Computed values

r2SCAN+U gives trigonal Na2Mn9SiO12 (P3m1) a density of 3.98 g/cm³.
DFT-r2SCAN gives CaSn8 (R-3m) a density of 5.34 g/cm³, an energy above competing phases of 39 meV/atom, a cohesive energy of 3.27 eV/atom and a states at Fermi level of 0.03 per eV per atom.
r2SCAN+U+rVV10 predicts that triclinic MnCrF7 (P-1) has a density of 3.92 g/cm³ and an energy above competing phases of 46 meV/atom.
DFT-PBEsol predicts that monoclinic Ti3OsIr (C2/m) has a density of 11.97 g/cm³, an energy above competing phases of 23 meV/atom and a states at Fermi level of 0.79 per eV per atom.
DFT-r2SCAN gives orthorhombic Ca2CoO4 (Fddd) a density of 3.45 g/cm³, an energy above competing phases of 58 meV/atom and a cohesive energy of 5.21 eV/atom.
DFT-r2SCAN predicts that tetragonal Hf2GaSb3 (P-4m2) has a density of 9.91 g/cm³, an energy above competing phases of -18 meV/atom, a cohesive energy of 4.38 eV/atom and a states at Fermi level of 0.34 per eV per atom.
r2SCAN+U gives rhombohedral Fe2GaVO6 (R3) a density of 5.43 g/cm³ and an energy above competing phases of 23 meV/atom.
r2SCAN+U gives triclinic Cu2VO3 (P-1) a density of 5.56 g/cm³ and an energy above competing phases of 38 meV/atom.
r2SCAN+rVV10 gives CoGaTaS5 (P21/m) a density of 5.13 g/cm³, an energy above competing phases of 35 meV/atom, a cohesive energy of 4.82 eV/atom and a states at Fermi level of 0.09 per eV per atom.
DFT-r2SCAN predicts that orthorhombic VMoC (Pna2_1) has a density of 7.58 g/cm³, an energy above competing phases of 50 meV/atom, a cohesive energy of 6.35 eV/atom and a states at Fermi level of 0.55 per eV per atom.
DFT-r2SCAN predicts that monoclinic Li5MgMn2N3S (Pc) has a density of 2.90 g/cm³, an energy above competing phases of 91 meV/atom and a cohesive energy of 3.56 eV/atom.
r2SCAN+rVV10 predicts that rhombohedral AlC (R-3m) has a density of 3.02 g/cm³, an energy above competing phases of 512 meV/atom and a cohesive energy of 5.41 eV/atom.
DFT-r2SCAN predicts that tetragonal Ba3MgTe4 (P-42_1c) has a density of 5.19 g/cm³, an energy above competing phases of 114 meV/atom and a cohesive energy of 3.86 eV/atom.
DFT-r2SCAN gives Ba2CrMn2P2O2 (I-4m2) a density of 5.34 g/cm³, an energy above competing phases of 83 meV/atom, a cohesive energy of 4.56 eV/atom and a states at Fermi level of 0.18 per eV per atom.
DFT-r2SCAN gives tetragonal ScNi2B2C (I4/mmm) a density of 5.43 g/cm³, an energy above competing phases of -4 meV/atom, a cohesive energy of 6.07 eV/atom and a states at Fermi level of 0.54 per eV per atom.
DFT-r2SCAN predicts that monoclinic Al3Sn2F17 (C2) has a density of 3.66 g/cm³ and a cohesive energy of 4.72 eV/atom.